WSe3 (space group C2/m); r²SCAN; density of states within about 0.4 eV of the Fermi energy 0.527 states/eV per atom
C2NbTa (space group P-6, #174), +1.5% equibiaxial strain in (0001); LDA; density of states within about 0.4 eV of the Fermi energy 0.557 states/eV per atom; strain energy 5.503 meV/atom; average in-plane normal stress (+ tensile, − compressive) 4.838 GPa
W3VS8 (space group Pmm2), +1.6% uniaxial strain along [100]; r²SCAN+rVV10; density of states within about 0.4 eV of the Fermi energy 0.221 states/eV per atom
HfN3TiV (space group P-3m1, #164), P-3m1 ordered phase, 33% dissimilar pairs; r²SCAN; density of states within about 0.4 eV of the Fermi energy 0.521 states/eV per atom; energy relative to the P3m1 ordering 1.671 meV/atom
Pt5Te4 (space group P2_1/c, #14); optB88-vdW; density of states within about 0.4 eV of the Fermi energy 0.370 states/eV per atom
HfN2W (space group P-6, #174), ε_biax = -2.25% in the (0001) plane, all other strains zero; GGA-PBE; density of states within about 0.4 eV of the Fermi energy 0.144 states/eV per atom; strain energy 26.98 meV/atom; average in-plane normal stress (+ tensile, − compressive) -17.10 GPa
CuFeNi4S8 (space group F-43m, #216); revPBE; density of states within about 0.4 eV of the Fermi energy 0.576 states/eV per atom
Hf4Ti3N7 (space group C2/m); LDA; density of states within about 0.4 eV of the Fermi energy 0.378 states/eV per atom
HfZr2TaTe8 (space group P2/m); PBE+D3(BJ); density of states within about 0.4 eV of the Fermi energy 0.426 states/eV per atom
Au9In2Sn (space group P-3m1); r²SCAN; density of states within about 0.4 eV of the Fermi energy 0.305 states/eV per atom
Pd2RuSi8Ti (space group Cmmm, #65), at 12 GPa; GGA-PBE; density of states within about 0.4 eV of the Fermi energy 0.339 states/eV per atom
Fe (elemental iron) (space group I4/mmm, #139), ε_biax = -1.5% in the (001) plane, all other strains zero; GGA-PBE; density of states within about 0.4 eV of the Fermi energy 1.191 states/eV per atom; maximum site-projected spin moment 1.527 μB; strain energy 9.539 meV/atom; average in-plane normal stress (+ tensile, − compressive) -9.239 GPa [experimental value: unstrained Fe (γ, Fm-3m): ordered moment 0.7 μB (for Fe, neutron diffraction)]
TiPO4 (titanium(III) orthophosphate) (space group Cmcm, #63), ε_biax = +1% in the (010) plane, all other strains zero; GGA-PBEsol (remark: doubtful); density of states within about 0.4 eV of the Fermi energy 0.275 states/eV per atom
IPSb2 (space group P3m1, #156); LDA; density of states within about 0.4 eV of the Fermi energy 0.441 states/eV per atom
NiPd5Te6 (space group P-3m1, #164), uniaxial ε_[0001] = -2.25%, ε⊥ = 0; MS2; density of states within about 0.4 eV of the Fermi energy 0.550 states/eV per atom
CNNb2 (space group I4/mmm, #139); LDA; density of states within about 0.4 eV of the Fermi energy 0.440 states/eV per atom